First-principles data

Formula  Space group  Functional  ρ × λ parallel to the c axis [10⁻¹⁶ Ω m²]
AlSn3Sr  I4mm, tetragonal  DFT (PBEsol)  75.89
WAl  P4/nmm  DFT (PBEsol)  25.56
Al2CaCu2Sc  P-3m1, trigonal  r2SCAN meta-GGA  20.80
LaAu2ZnAl2  P-3m1  r2SCAN+D3(BJ)  19.42